First-principles data

1. tetragonal YPaAs2 [P4/nmm, tetragonal], (001) surface, slab: large: r²SCAN energy of hydrogen adsorption with the regularized-restored SCAN (r²SCAN) functional 0.74 eV, *CO adsorption energy ΔE from r2SCAN -0.73 eV, atomic hydrogen adsorption energy minus CO adsorption energy from the r²SCAN meta-GGA 1.47 eV
2. trigonal TaPd24Cu2Zn10Al11 [P-3m1, trigonal]: r²SCAN energy of hydrogen adsorption with the regularized-restored SCAN (r²SCAN) functional -0.40 eV, energy of nitrogen adsorption with the regularized-restored SCAN (r²SCAN) functional -1.44 eV, r²SCAN adsorption energy difference ΔE_H* − ΔE_N* 1.04 eV
3. monoclinic CrTiNb10Te16 [Pm, monoclinic], (10-1) surface, slab: large: r²SCAN energy of hydrogen adsorption with the regularized-restored SCAN (r²SCAN) functional -0.56 eV, energy of nitrogen adsorption with the regularized-restored SCAN (r²SCAN) functional -0.89 eV, r²SCAN adsorption energy difference ΔE_H* − ΔE_N* 0.33 eV
4. orthorhombic Pd3AsP3Se2 [Pbcn, orthorhombic], (100) surface: r²SCAN energy of hydrogen adsorption with the regularized-restored SCAN (r²SCAN) functional -0.62 eV
5. tetragonal Ti2CuSb3 [P-4m2, tetragonal], (001) surface, slab: large: r²SCAN energy of hydrogen adsorption with the regularized-restored SCAN (r²SCAN) functional -0.31 eV, *CH3 adsorption energy ΔE from r2SCAN 0.66 eV, atomic hydrogen adsorption energy minus CH3 adsorption energy from the r²SCAN meta-GGA -0.97 eV
6. monoclinic Cu11Au7Si2 [C2/m, monoclinic], (100) surface, slab: large: r²SCAN energy of hydrogen adsorption with the regularized-restored SCAN (r²SCAN) functional -0.04 eV, energy of oxygen adsorption with the regularized-restored SCAN (r²SCAN) functional 1.86 eV, r²SCAN adsorption energy difference ΔE_H* − ΔE_O* -1.91 eV
7. tetragonal ScTiN2 [P4/nmm, tetragonal], (110) surface, slab: large: r²SCAN energy of hydrogen adsorption with the regularized-restored SCAN (r²SCAN) functional 0.17 eV
8. cubic Tm3YBi4 [Pm-3m, cubic], (100) surface, slab: large: r²SCAN energy of hydrogen adsorption with the regularized-restored SCAN (r²SCAN) functional 0.77 eV, *CO adsorption energy ΔE from r2SCAN -0.79 eV, atomic hydrogen adsorption energy minus CO adsorption energy from the r²SCAN meta-GGA 1.55 eV
9. trigonal Ta2AuN [P-3m1, trigonal], (0001) surface, slab: large: r²SCAN energy of hydrogen adsorption with the regularized-restored SCAN (r²SCAN) functional 0.03 eV
10. orthorhombic dimanganese boride, (013) surface: r²SCAN energy of hydrogen adsorption with the regularized-restored SCAN (r²SCAN) functional -0.81 eV, energy of sulfur adsorption with the regularized-restored SCAN (r²SCAN) functional -1.88 eV, r²SCAN adsorption energy difference ΔE_H* − ΔE_S* 1.07 eV
11. MoAs2Se [P-1], (001) surface, slab: large: r²SCAN energy of hydrogen adsorption with the regularized-restored SCAN (r²SCAN) functional -0.60 eV, *OH adsorption energy ΔE from r2SCAN -0.39 eV, atomic hydrogen adsorption energy minus OH adsorption energy from the r²SCAN meta-GGA -0.21 eV
12. orthorhombic copper germanide, (010) surface, slab: large: r²SCAN energy of hydrogen adsorption with the regularized-restored SCAN (r²SCAN) functional -0.38 eV, *CH3 adsorption energy ΔE from r2SCAN 0.84 eV, atomic hydrogen adsorption energy minus CH3 adsorption energy from the r²SCAN meta-GGA -1.21 eV
13. Ti2TaGa2C2 [P-3m1], (0001) surface, slab: large: r²SCAN energy of hydrogen adsorption with the regularized-restored SCAN (r²SCAN) functional -0.38 eV
14. tetragonal HfGeTe [P4/nmm, tetragonal], (001) surface, slab: large: r²SCAN energy of hydrogen adsorption with the regularized-restored SCAN (r²SCAN) functional 0.57 eV
15. tetragonal LaPd4As2 [P42/mnm, tetragonal]: r²SCAN energy of hydrogen adsorption with the regularized-restored SCAN (r²SCAN) functional -0.41 eV, *CO adsorption energy ΔE from r2SCAN -1.58 eV, atomic hydrogen adsorption energy minus CO adsorption energy from the r²SCAN meta-GGA 1.17 eV
16. orthorhombic ZrGa2 [Cmmm, orthorhombic], (100) surface, slab: large: r²SCAN energy of hydrogen adsorption with the regularized-restored SCAN (r²SCAN) functional -0.14 eV, energy of nitrogen adsorption with the regularized-restored SCAN (r²SCAN) functional -0.70 eV, r²SCAN adsorption energy difference ΔE_H* − ΔE_N* 0.56 eV